With PET-MAD-S 1.6 (machine-learned potential), we obtain for neutral H at an interstitial site (H_i) in AlNbHf2 (Cmcm, #63) (32-atom simulation cell, with respect to the elemental phases) a defect formation energy of -0.15 eV. With vdW-DF-cx, we obtain for the (100) surface of Ba2AgSbO6 (I4/m) (5.6 Å film) (remark: doubtful: it includes the strain energy of another functional's geometry) a surface energy of 1.10 J/m2. Calculations on Sn3Ge3Si4 (Imm2) with PET-OMat-S (machine-learned potential) yield a volume of 25.7 Å³/atom. Calculations on Cu3PtSr2Ge4 (C222, #21) with DFT-PBEsol yield a density of states within about 0.4 eV of the Fermi level of 0.441 states/eV per atom. Calculations on neutral antisite Si on the Fe sublattice (SiFe) in Fe2CaSiP (I4mm, #107) (25-atom simulation cell, with respect to the elemental phases) with SevenNet-0 (machine-learned potential) yield a defect formation energy of 0.59 eV. With DFT (r2SCAN), we obtain for Zn4Ag2Ba3 (C2/m, #12) a lattice constant a of 12.17 Å, a lattice constant b of 4.680 Å, a lattice constant c of 9.286 Å, a density of 5.722 g/cm³, a mean distance to the nearest neighbour of 2.946 Å and a β of the conventional cell of 102.5 °. With hybrid DFT (HSE06), we obtain for a (110)-cut slab of CaBa2TeO6 (thickness ≈ 12 Å, Se substituted for the outermost O) a theoretical band gap of 1.43 eV. With SevenNet-l3i5 (machine-learned potential), we obtain for SnCa6SiO2 (Fm-3m, #225) a transverse speed of sound in a polycrystal of 3.341 km/s and an elastic Debye temperature of 394.9 K. With DFT (r2SCAN), we obtain for a neutral Al vacancy (site 2 of 3) in Ti3CuAl2 (P2/m) (24-atom cell, from the pure elements) a defect formation energy of 2.92 eV. Calculations on Y4ZnC2Bi (P-6m2, #187) with r²SCAN+SOC (remark: doubtful: it includes the strain energy of another functional's geometry) yield an energy of formation of -0.55 eV/atom. Calculations on a neutral missing La atom (VLa) in InPd4La2Si3 (P-4m2, #115) (simulation box of 30 atoms) with hybrid DFT (HSE06) yield a density of states within about 0.4 eV of the Fermi level of 0.431 states/eV per atom. Calculations on Al4Mo3Nb (I4mm, #107) with r²SCAN+SOC yield an energy of formation of -0.23 eV/atom.